low-density a-InGaZnO4 (ρ = 5.53 g/cm³), O atom (bonded to 1 In, 1 Ga and 1 Zn at 1.83 to 2.12 Å), quenched, defect-free, sample ID 8
functional: DFT-r2SCAN
remark: such values missed their lab check; a learned potential made the glass
¹⁷O NMR quadrupolar coupling parameter C_Q: 5.68 MHz
quadrupolar asymmetry: 0.27